InBN2 (I-42d), (102) surface
functional: DFT (r2SCAN)
surface energy per unit area: 1.3 J/m2